Computed values

Ca$_9$As$_2$S$_6$ in Pnma was studied in DFT-r2SCAN, where its magnetization M equals 0.00 μB/atom. Within DFT-HSE06, LaY$_2$In$_3$O$_9$ in Pnma is found to have a magnetization M of 0.00 μB/atom. NaLiZnTe2 in P3m1 was studied in DFT-r2SCAN, where its magnetization M equals 0.00 μB/atom. Within DFT-r2SCAN, NiPt$_2$GaSb$_2$ in P6$_3$/mmc is found to have a magnetization M of 0.00 μB/atom.